Computed values

With PBE, we obtain for the (110) chalcopyrite CdGeAs2 surface [I-42d] (12.6 Å thin film) (remark: doubtful: it includes the strain energy of another functional's geometry) a surface energy of 0.5 J/m². Calculations on ordered SrCaSn0.25Ge0.75 [Pm] with PET-OMat-S (machine-learned potential) yield a bulk modulus of 30 GPa. With PBE, we obtain for W2MoC3 [Cm] a density of states within about 0.4 eV of the Fermi level of 0.181 states/eV per atom. Calculations on the neutral oxygen interstitial (O_i) in beta-Si3N4 (silicon-rich, 28 atoms/cell) with PBE+D3 (remark: doubtful: it includes the strain energy of another functional's geometry) yield a formation energy of 2.4 eV. Calculations on the (0001) ilmenite NiTiO3 surface [R-3] (9.0 Å thin film) with r²SCAN (remark: not the ground state) yield a largest spin moment on one atom of 1.554 μB. Calculations on W4S5Te3 [P3m1] with rev-vdW-DF2 yield a formation energy of -0.5 eV per atom. With PET-OMAD-S (machine-learned potential), we obtain for a neutral W vacancy (site 1 of 2) in WMoTe4 [Pm] (24-atom cell, from the pure elements) (remark: doubtful: it includes the strain energy of another functional's geometry) a formation energy of 1.5 eV. With LDA, we obtain for the (110) surface of cubic BAs [F-43m] (15.3 Å film) an ionization energy of 5.2 eV. Calculations on Sr4Nb2TiPbO12 [P4/mmm] with PBE yield a density of states within about 0.4 eV of the Fermi level of 0.114 states/eV per atom. With revPBE+D3(BJ), we obtain for the (11-20) ordered In0.8Ga0.2As0.4Sb0.6 surface [R3m] (6.8 Å thin film) an electron affinity of 4.2 eV. Calculations on the (110) rock-salt MgO surface (10.4 Å thin film) with PBEsol yield an electron affinity of 2.6 eV. When MgO (Fm-3m) is measured, the electron affinity is 0.85 eV. With r²SCAN, we obtain for a substitutional nitrogen impurity at the selenium site (N_Se) (4-fold site) in Se2 Zr1 [P21/c] (1 out of 16) a substitution energy of 1.6 eV. Calculations on the (110) zinc-blende GaAs surface [F-43m] (18.1 Å thin film) with r²SCAN (remark: doubtful: it includes the strain energy of another functional's geometry) yield a surface energy of 0.7 J/m². In the lab, it shows a surface energy of 0.86 J/m² (zinc-blende, (110) face). With HSEsol, we obtain for the (111) diamond cubic Si surface [Fd-3m] (hydrogen-terminated film, 6.3 Å thick) a calculated band gap of 2.1 eV. Experiment gives bulk Si (crystalline, Fd-3m) a band gap of 1.1 eV. With PBEsol, we obtain for NaScO2 [R-3m] (under +4.5% of biaxial strain in the (0001) plane) a calculated widest gap near the Fermi level of 3.954 eV and a calculated gap between filled and empty levels of 3.954 eV. With PBE, we obtain for the (11-20) ordered Ga0.75Al0.25As surface [P3m1] (10.0 Å thin film) an ionization energy of 5.2 eV. Calculations on the (11-20) Na1 P1 Sn1 surface [P63mc] (7.7 Å thin film) with HSE06@PBE yield an ionization energy of 4.0 eV. Calculations on a neutral In-on-La antisite in LaIn2N3 [P-3m1] (24-atom cell) with HSEsol (remark: doubtful: the step to a band edge, which was taken from another method's bands, may not hold here) yield a calculated gap between filled and empty levels of 0.057 eV. Calculations on a substitutional cesium impurity at the barium site (Cs_Ba) (site 1 of 2) in Ba1 Nb1 O3 [P63/mmc] (1 out of 6) with MACE-MPA-0 (machine-learned potential) yield a substitution energy of 2.1 eV. Calculations on an ultrathin sheet of O3 Pb4 S1 with MACE-MPA-0 (machine-learned potential) (remark: doubtful: the cell and its end members may not have kept one structure) yield an energy of mixing from PbO and PbS as such sheets of 70.51 meV/atom. Calculations on the (001) Cu5 Ni2 surface [C2/m] (14.9 Å thin film) with r²SCAN yield a work function of 4.7 eV. With r²SCAN, we obtain for the (001) surface of rock-salt AgCl [Fm-3m] (5.5 Å film) an ionization energy of 6.0 eV. Measurements on AgCl (Fm-3m) find an ionisation energy of 7.55 eV (UPS). With PBEsol, we obtain for Co1 Fe1 Pd4 [Cm] a mean distance from Co to its 12 nearest neighbours of 2.646 Å and a mean distance from Pd to its 12 nearest neighbours of 2.694 Å. With HSE06, we obtain for a substitutional arsenic impurity at the sulfur site (As_S) in a sheet of S2 W1 (doped with 7.14% arsenic) (remark: doubtful) a net spin moment of the cell of 0.500 μB and a largest spin moment on one atom of 0.065 μB.